DFT results

crystal, case, method, remark, electric displacement field (D) at the film midplane [μC/cm2]
a shorted capacitor of tetragonal (P4mm) PbZr0.5Ti0.5O3 (001) between Au(001) electrodes, "16 cation planes thick, ending in (Zr,Ti)O2 below and PbO above, ordered alloy, fcc Au strained to fit the film, abrupt single-domain model, polarized toward the top interface", r²SCAN+rVV10, not checked against measurements; sensitive to the k-mesh, 73.6
a shorted capacitor of polar (Pca21) Hf0.5Zr0.5O2 (001) between O-ended RuO2(100) electrodes, "8 cation planes thick, ordered alloy, rutile RuO2 strained to fit the film, abrupt single-domain model, polarization counted from cubic fluorite, with 1/2 O removed and 1/2 N added for each outermost cation at its top interface, polarized away from the top interface", r²SCAN+rVV10, not checked against measurements; an electrode reconstructed; sensitive to spin, 41.4